Computed values

When an O atom (of a hydroxyl; neighbours Ga at 1.88 Å (which has 4 O), Zn at 1.99 Å (4 O); H at 0.989 Å; 0.99 Å from the defect) at interstitial H (charge +1; as a hydroxyl; nearest metals Ga at 2.4 Å, Zn at 2.4 Å, Zn at 2.4 Å, Zn at 2.7 Å and Zn at 2.9 Å) in non-crystalline Ga-Zn oxide of metal composition Ga:Zn = 1:2 is calculated with LAK with a full core hole on r2SCAN geometries (remark: such values missed their lab check; a learned potential made the glass; includes a lasting rearrangement of the glass), the O K-edge absorption onset shift relative to the same atom without the defect is 1.89 eV and the shift of the intensity-weighted mean energy of the O K-edge absorption vs. the same atom with the defect absent is 1.03 eV.
We ran r2SCAN with half a core hole on an O atom (neighbours Zn at 1.94 Å (which has 4 O), Zn at 2.02 Å (4 O), In at 2.11 Å (5 O), In at 2.31 Å (5 O); 2.4 Å from the defect) at an O vacancy (charge +2; the missing O was bonded to 2 In and 2 Zn; nearest metals Zn at 2.3 Å, Zn at 2.4 Å, In at 2.4 Å, In at 2.7 Å and Zn at 2.9 Å) in non-crystalline In-Zn oxide of metal composition In:Zn = 1:5 (remark: such values missed their lab check; a learned potential made the glass) and found that its O K-edge absorption onset shift relative to the same atom without the defect is -0.08 eV and its shift of the intensity-weighted mean energy of the O K-edge absorption vs. the same atom with the defect absent is -0.32 eV.
When an O atom (neighbours Ga at 1.83 Å (which has 3 O), In at 2.03 Å (5 O), Zn at 2.10 Å (4 O); 3.14 Å from the defect) at an O vacancy (charge 0; the missing O was bonded to 1 In, 1 Ga and 1 Zn; nearest metals In at 1.6 Å, Ga at 1.7 Å, Zn at 1.8 Å, In at 3.7 Å and Zn at 4.0 Å) in a-InGaZnO4 (low density, 4.75 g/cc) is calculated with r2SCAN with a full core hole (remark: such values missed their lab check; a learned potential made the glass), the O K-edge absorption onset shift relative to the same atom without the defect is -0.54 eV and the shift of the intensity-weighted mean energy of the O K-edge absorption vs. the same atom with the defect absent is 0.13 eV.